Formula  System  Method  Remark  Vertical level above valence band of 4H-SiC (charge +1 to 0) [eV]  Relaxation energy after the vertical transition (charge +1 to 0) [eV]  Mass-weighted displacement ΔQ between the charge states (+1/0) [amu^½ Å]
C on Si's site near the interface of SiO2 on 4H-SiC(11-20)  2.3 Å into the 4H-SiC from interface 1, at a site bonded to 4 C  DFT-HSE06  one site in one model; one charge is only metastable; this method missed its lab check; includes rebonding  1.35  1.69  3.0